Computed values

crystal; space group; functional; electrons outside the atoms per formula unit
Rh2Zr3; P4/mmm; DFT (r2SCAN); 0.06
MgGa9Al2; P6/mmm; DFT (r2SCAN); 0.05
GeNi2Y5; I4/mcm; DFT (r2SCAN); 0.13
ScTi2; Pmmn; DFT (r2SCAN); 0.06
AgAlMg5; C2/c; DFT (r2SCAN); 0.23
HfMg3Zr3; P6_3/m; DFT (r2SCAN); 0.02
Ca5Hg3; I4/mcm; DFT (r2SCAN); 0.06
Ba2RhN; P4/mmm; r2SCAN+rVV10; 0.07
Hf5ZrRu4; P4/mmm; DFT (r2SCAN); 0.06
BiCu2Sc5; I4/mcm; DFT (r2SCAN); 0.17
BiCSc3; Cmcm; DFT (r2SCAN); 0.15
Al2AsY5; I4/mcm; DFT (r2SCAN); 0.09
Co3Mg2; C2/m; DFT (r2SCAN); 0.04
Y10SiSb5; Pmc21; r2SCAN+rVV10; 0.20
Au3CoTi8; P4/mmm; DFT (r2SCAN); 0.69
Y3Sc2Sb3; P63/mcm; r2SCAN+rVV10; 0.26